First-principles data

Within ωB97M-V/SMD//B3LYP-D4 with no outer waters, aqueous [Sc(C2O4)(OH)(H2O)4] (pentagonal bipyramidal, singlet, ligand bound by 2 carboxyl O; ligand, in any protonation state: oxalate) is found to have a partial charge on Sc from IAO population analysis of 1.38 e, an intrinsic-atomic-orbital partial charge of the oxalate ligand of -1.48 e, an average H2O ligand charge (IAO) of 0.16 e, a sum of IAO atomic charges over the OH ligand of -0.52 e and a highest IAO charge on any H atom of 0.436 e.